Computed values

compound; case; functional; minimum Hirshfeld spin population on a single CO ligand; highest Hirshfeld spin population on one carbonyl ligand
gaseous IrH(CO)2⁻; doublet, anion of: dicarbonylhydridoiridium; ωB97X-D3(BJ); 0.08; 0.23
gaseous IrCp(CO)2⁻; doublet, anion of: dicarbonyl(cyclopentadienyl)iridium; ωB97X-D3(BJ); 0.17; 0.25